Computed values

With transition-state theory on r2SCAN+rVV10, we obtain for the reaction O-H* + Si2Cl6 → O-Si(SiCl3)Cl2* + HCl at a full inhibitor layer of (dimethylamino)trimethylsilane (bound by SiMe3(NMe2) + H* → SiC3H9* + C2H7N; 0.7 per nm²) on model SiOCH: methylated a-SiO2, 2.8 Si-CH3 nm⁻², 1.4 OH nm⁻² (1.45 nm² surface unit cell, gas-phase pressure of 10 Pa) (remark: not checked against measurements; one patch of a glass that a learned potential made; the slab may have a lower form; with estimated vibrations) a log10[k_des(product) (s⁻¹)] at 400 °C of 12.6 and a log10 of the reaction probability per surface collision at 400 °C of -12.5.